Computed values

PBEsol gives Pca2₁ ZrO2 with 6.25% Y on cation sites and compensating vacancies on 1.56% of O sites, dopants filling adjacent cation planes perpendicular to the b axis in turn (stress-free Zr30Y2O63 cell, monodomain, 1 = long axis, 3 = polarization direction with fluorite as the nonpolar reference) (remark: not checked against measurements) a second-order elastic constant C11 of 349 GPa, a second-order elastic constant C22 of 360 GPa, a second-order elastic constant C33 of 353 GPa, a second-order elastic constant C23 of 121 GPa, a second-order elastic constant C13 of 110 GPa and a second-order elastic constant C12 of 141 GPa. detailed balance with unit sticking on r2SCAN+rVV10//rev-vdW-DF2 gives AlH2Cl adsorbed on Al/Rh-terminated RhAl(110) (remark: the same calculation in rev-vdW-DF2 missed its lab check on binding energies) a log10 k_des(200 °C) in s⁻¹ of -22.1, a log10 k_des(300 °C) in s⁻¹ of -15.5 and a log10 k_des(400 °C) in s⁻¹ of -10.9. ωB97M-V/SMD//B3LYP-D4 with no outer waters predicts that aqueous [HfF2(H2O)6]²⁺ (dodecahedral, singlet) has an E_HOMO of -12.777 eV, an ε_LUMO (orbital may be diffuse) of 0.356 eV, an implicit-solvent free energy of solvation of -1036.2 kJ mol⁻¹ and a μ (center-of-mass origin) of 19.02 D. CCSD(T)//ωB97X-D3(BJ) predicts that the gas-phase ion-pair formation e⁻ + AlH(NMe2)2 → AlH(NMe2)⁺ + NMe2⁻ + e⁻ (remark: not checked against measurements) has a 0 K thermochemical limit for the reaction of 10.11 eV.